Calculated properties

| formula | space group | system | method | remark | result |
|---|---|---|---|---|---|
| Rh2B | Pnma | (010) surface, 3.8 Å film | SG4 | - | workfunction 4.69 eV |
| A15 Ti3Ir | - | - | OFR2 | - | mean density of states in a window of roughly ±0.4 eV centred on E_F 1.321 states/eV per atom |
| La6BiSe5 | C2/m | S substituting for Se (site 1 of 3), 1 in 15 | r²SCAN | - | mean density of states in a window of roughly ±0.4 eV centred on E_F 0.556 states/eV per atom |
| tetragonal manganese cobalt silicide Mn3Co4Si | I4/mmm | aluminum-for-silicon substitution (Al_Si), 1-in-4 replacement | PBEsol | - | mean density of states in a window of roughly ±0.4 eV centred on E_F 0.611 states/eV per atom; spin polarization near the Fermi level 79.23 %; total magnetization of the cell 50.97 Bohr magnetons; largest atomic spin magnetic moment 2.806 Bohr magnetons |
| orthorhombic zirconium niobium molybdenum sulfide ZrNb2MoS8 | Imm2 | - | optB88-vdW | doubtful: a missing or small moment may come from starting with too little spin, or none | largest atomic spin magnetic moment 0.010 Bohr magnetons |
| AlSnS2 | I4/mcm | (100) surface, 3.9 Å film | PBEsol | doubtful | mean density of states in a window of roughly ±0.2 eV centred on E_F 0.415 states/eV per atom |
| tetragonal V-Pd-Au compound VPd2Au2 | I4/mmm | neutral vanadium-on-gold antisite, 25-atom host supercell, chemical potentials taken from the elemental phases | PBEsol | - | formation enthalpy 0.10 eV |
| cubic La-Pt-Zn compound LaPt4Zn | F-43m | neutral vacant lanthanum site (Va_La), 24-atom host supercell, chemical potentials taken from the elemental phases | PBEsol | - | formation enthalpy 4.28 eV |